HSE gives V5CrF24 (space group #3) a calculated band gap of 2.68 eV.
r²SCAN gives Mo3Ce2O12 (space group #15) a volume of 14.8 Å³/atom.
r²SCAN gives Li4MgGe2Se7 (space group Cc) a calculated band gap of 2.30 eV.
r²SCAN gives Sc4SeS4 (space group #87) a magnetic moment of 0.00 μ_B/atom.
r²SCAN predicts that Ba2PN3 (space group #63) has an enthalpy of formation of -1.01 eV/atom.
r²SCAN+rVV10 gives Li7BiS2 (space group I41md) a calculated band gap of 2.75 eV.
r²SCAN+rVV10 gives Zr4CsN5 (space group #166) a modulus of rigidity (G) of 98 GPa and a modulus of elasticity of 247 GPa.
r²SCAN+rVV10 predicts that Al3KAs2S2 (space group #119) has a modulus of rigidity (G) of 27 GPa and a modulus of elasticity of 69 GPa.
r²SCAN gives AlNdSrGeO6 (space group #84) (remark: 4f moments left out) a magnetic moment of 0.00 μ_B/atom.
r²SCAN+rVV10 gives the (10-2) surface of TaOI3 (space group P21/m) a surface formation energy of 0.12 J/m².
r²SCAN predicts that the α-Zn2SiO4(3-1-21) surface has a surface formation energy of 1.24 J/m².
an optimally tuned hybrid (PBE-based, with a spin-orbit correction) gives BiNaSe2 (space group #166) a calculated Eg,dir − Eg,fund (OT hybrid functional) of 0.07 eV.
r²SCAN+rVV10 predicts that CsVTeO5 (space group P21/c) has a surface energy weighted by Wulff facet area fractions of 0.30 J/m², a fraction of the Wulff shape covered by the predominant {hkl} family of 37 %, an equilibrium morphology flatness of 1.19, an equilibrium crystal shape (ECS) elongation of 1.6, a sphericity (Wulff construction) of 0.83 and a ΔEf (5 nm particle) of -1.964 eV/atom.
r²SCAN gives LaMnTi2O6 (space group Pmc21) a magnetic moment of 0.40 μ_B/atom.
r²SCAN gives Heusler AlVCo2 a B0 of 206 GPa.
r²SCAN+rVV10 predicts that the Rb3BAs2(0 0 1) surface (space group #71) has a surface formation energy of 0.25 J/m².
r²SCAN gives the NiCo3(30-31) surface (space group #194) a work function Φ of 4.75 eV.
r²SCAN gives RbMg6BF16 (space group #2) a volume of 11.7 Å³/atom.
r²SCAN predicts that the Rh4Mg8Ca3(3 1 1) surface (space group #225) has a surface formation energy of 1.00 J/m².
HSE predicts that In2Cd2Se5 (space group #4) has a calculated band gap of 1.74 eV.
r²SCAN gives AlGaMg (space group #62) a ρ_calc of 3.68 g/cm³, an E_compound − E_competing phases of -4 meV per atom, a cohesion energy of 2.84 eV/atom and a density of states at the Fermi level of 0.28 per eV per atom.
HSE gives ullmannite-type IrSbSe (space group #198) a calculated Eg (direct) of 2.07 eV and a calculated band gap with SOC of 1.82 eV.
r²SCAN+rVV10 gives orthorhombic InLiS2 a ρ_calc of 3.42 g/cm³, an E_compound − E_competing phases of -47 meV per atom and a cohesion energy of 3.73 eV/atom. In the lab, it shows a density of 3.54 g/cm³ (orthorhombic).
HSE gives Zn16O19H15F13 (space group #1) a calculated band gap of 4.26 eV.
r²SCAN predicts that VRu3Ir2 (space group P1) has a transport spin polarization (negative if minority spins dominate) of 0.00 %, a ħω_p (minimum over directions) of 3.30 eV, a largest plasma energy ħω_p along any direction of 4.52 eV, a product of bulk resistivity and electron mean free path of 12.7 10⁻¹⁶ Ω m², a ρλ figure of merit along the optimum axis of 10.7 10⁻¹⁶ Ω m² and a resistivity scaling figure of merit ρ0 × λ (worst axis) of 19.9 10⁻¹⁶ Ω m².
r²SCAN gives a dilute Ga solute in beta-Nb2N (space group P-31m) a solution energy of Ga on the Nb site of 1.82 eV, a ΔH_sol(Ga on Nb site) at saturation of 2.27 eV, a relaxation volume of Ga on the Nb site of -0.2 Å³ and a binding energy E_bind of the Ga–vacancy pair (Ga on the Nb sublattice) of 1.07 eV.
r²SCAN gives Pt6Mn5Sb5 (space group #82) a B0 of 116 GPa.
r²SCAN predicts that NiLaO3 (space group #14) has an enthalpy of formation of -2.41 eV/atom.
r²SCAN predicts that V13S24 (space group #12) has a modulus of rigidity (G) of 13 GPa and a modulus of elasticity of 32 GPa.
r²SCAN predicts that Ti4Ge3N8 (space group #166) has a B0 of 120 GPa.
r²SCAN predicts that Hf20SrSe12 (space group #166) has a modulus of rigidity (G) of 69 GPa and a modulus of elasticity of 173 GPa.
r²SCAN gives CsZr2W7Si18N36 (space group P-6m2) a volume of 13.6 Å³/atom.